First-principles data

Calculations on the point defect Na_i in Ge7SnTe8 (space group R3m) with a hydrogen-like model (on r2SCAN+rVV10's band mass) (remark: a hydrogen-like estimate) yield a defect's donor level, below the conduction-band bottom of 0.00 eV and a defect's deepest level, from the nearer band edge of 0.00 eV. With r2SCAN+rVV10, against HSE06's band edges, we obtain for the point defect Sb_Se in Ag2In2SSe3 (space group C2) a defect's donor level, below the conduction-band bottom of 1.15 eV, a defect's acceptor level, above the valence-band top of 0.96 eV and a defect's deepest level, from the nearer band edge of 0.21 eV. With a hydrogen-like model (on r2SCAN's band mass), we obtain for the point defect Na_i in CdCu2S2Se2Sn (space group C2) (remark: a hydrogen-like estimate) a defect's donor level, below the conduction-band bottom of 0.01 eV and a defect's deepest level, from the nearer band edge of 0.01 eV. Calculations on the point defect Mn_Nb in NbO4Sn (space group Cm) with r2SCAN, against HSE06's band edges yield a defect's donor level, below the conduction-band bottom of 0.84 eV, a defect's acceptor level, above the valence-band top of 1.24 eV and a defect's deepest level, from the nearer band edge of 0.84 eV. With a hydrogen-like model (on r2SCAN+rVV10's band mass), we obtain for the point defect Ca_Au in AuPSr2 (space group P21/m) (remark: a hydrogen-like estimate) a defect's donor level, below the conduction-band bottom of 0.01 eV. Calculations on the point defect Ni_i in GeO5Sn3 (space group P21) with r2SCAN, against HSE06's band edges yield a defect's donor level, below the conduction-band bottom of 1.27 eV, a defect's acceptor level, above the valence-band top of 1.17 eV and a defect's deepest level, from the nearer band edge of 1.16 eV. With r2SCAN, against HSE06's band edges, we obtain for the point defect Ni_Ga in CGa3N3Si (space group Pm) a defect's donor level, below the conduction-band bottom of 3.38 eV, a defect's acceptor level, above the valence-band top of 1.81 eV and a defect's deepest level, from the nearer band edge of 1.81 eV. Calculations on the point defect Cu_i in InO19Ta7 (space group P-6c2) with r2SCAN, against HSE06's band edges yield a defect's donor level, below the conduction-band bottom of 0.78 eV, a defect's deepest level, from the nearer band edge of 1.18 eV and a defect's acceptor level, above the valence-band top of 3.34 eV. With r2SCAN+rVV10, against HSE06's band edges, we obtain for the point defect Cl_i in As2SeTe2 (space group R-3m) (remark: relaxed again to a volume 8% larger than its try's) a defect's donor level, below the conduction-band bottom of 0.34 eV, a defect's acceptor level, above the valence-band top of 0.48 eV and a defect's deepest level, from the nearer band edge of 0.34 eV. Calculations on Cr on Ge's site in HfGeO4 (space group I41/a) with r2SCAN, against HSE06's band edges yield a defect's donor level, below the conduction-band bottom of 4.18 eV, a defect's acceptor level, above the valence-band top of 3.32 eV, a defect's deepest level, from the nearer band edge of 2.90 eV, a peak of the defect's emission of 2.12 eV and a defect's classical barrier to capture of 0.94 eV. With r2SCAN+rVV10, against HSE06's band edges, we obtain for Sb on Te's site in Mg3ZnTe4 (space group P-43m) a defect's donor level, below the conduction-band bottom of 2.57 eV, a defect's acceptor level, above the valence-band top of 1.02 eV and a defect's deepest level, from the nearer band edge of 1.02 eV. Calculations on interstitial Zn in MgTa2N4 (space group Cmcm) with a hydrogen-like model (on r2SCAN's band mass) (remark: a hydrogen-like estimate) yield a defect's donor level, below the conduction-band bottom of 0.00 eV and a defect's deepest level, from the nearer band edge of 0.00 eV. With r2SCAN, against HSE06's band edges, we obtain for the point defect H_i in Ca3O4Sr (space group Pm-3m) a defect's donor level, below the conduction-band bottom of 1.66 eV, a defect's acceptor level, above the valence-band top of 3.36 eV, a defect's deepest level, from the nearer band edge of 1.66 eV and a formation energy of interstitial H⁺ at the valence-band top, from H2 gas of -0.99 eV. Calculations on interstitial Na in Cu2InGaTe2Se2 (space group C2) with a hydrogen-like model (on r2SCAN+rVV10's band mass) (remark: a hydrogen-like estimate) yield a defect's donor level, below the conduction-band bottom of 0.01 eV and a defect's deepest level, from the nearer band edge of 0.01 eV. Calculations on the point defect V_Ta in alumotantite (AlO4Ta) with r2SCAN, against HSE06's band edges yield a defect's donor level, below the conduction-band bottom of 3.90 eV, a defect's acceptor level, above the valence-band top of 1.93 eV and a defect's deepest level, from the nearer band edge of 2.47 eV. Calculations on the point defect Ag_Sr in MoO6Sr3 (space group R-3) with r2SCAN, against HSE06's band edges yield a defect's donor level, below the conduction-band bottom of 2.54 eV, a defect's acceptor level, above the valence-band top of 1.77 eV and a defect's deepest level, from the nearer band edge of 1.77 eV. Calculations on the point defect Zn_i in Cu2GeHgS2Se2 (space group C2) with r2SCAN, against HSE06's band edges yield a defect's donor level, below the conduction-band bottom of 0.14 eV and a defect's deepest level, from the nearer band edge of 0.14 eV. With r2SCAN, against HSE06's band edges, we obtain for interstitial H in SrHfO3 (space group Pnma) a defect's donor level, below the conduction-band bottom of 1.70 eV, a defect's acceptor level, above the valence-band top of 4.15 eV, a defect's deepest level, from the nearer band edge of 1.70 eV and a formation energy of interstitial H⁺ at the valence-band top, from H2 gas of -1.70 eV. With r2SCAN, against HSE06's band edges, we obtain for Si-site vanadium in rankinite (Ca3O7Si2) a defect's donor level, below the conduction-band bottom of 2.57 eV, a defect's acceptor level, above the valence-band top of 4.92 eV, a defect's deepest level, from the nearer band edge of 2.57 eV, a peak of the defect's emission of 2.23 eV and a defect's classical barrier to capture of 0.91 eV. Calculations on the point defect Sr_La in weberite-type La3O7Ta with r2SCAN, against HSE06's band edges yield a defect's donor level, below the conduction-band bottom of 4.33 eV, a defect's acceptor level, above the valence-band top of 0.83 eV and a defect's deepest level, from the nearer band edge of 0.83 eV. With r2SCAN, against HSE06's band edges, we obtain for the point defect C_N in B9MgN (space group R-3m) a defect's donor level, below the conduction-band bottom of 1.90 eV, a defect's deepest level, from the nearer band edge of 0.72 eV, a defect's acceptor level, above the valence-band top of 1.65 eV, a defect's classical barrier to capture of 0.98 eV and a peak energy of the acceptor's emission of 1.25 eV. Calculations on the point defect Sc_Ti in O15Pb5TiZr4 (space group Cm) with r2SCAN, against HSE06's band edges yield a defect's donor level, below the conduction-band bottom of 3.64 eV, a defect's acceptor level, above the valence-band top of 0.35 eV and a defect's deepest level, from the nearer band edge of 0.35 eV. With r2SCAN, against HSE06's band edges, we obtain for Se on Si's site in open-framework Si (Si24) (space group Cmcm) a defect's donor level, below the conduction-band bottom of 0.36 eV and a defect's deepest level, from the nearer band edge of 0.36 eV. With r2SCAN, against HSE06's band edges, we obtain for Cr on Y's site in Y2WO6 (space group P2/c) a defect's donor level, below the conduction-band bottom of 2.98 eV, a defect's acceptor level, above the valence-band top of 4.13 eV and a defect's deepest level, from the nearer band edge of 1.86 eV.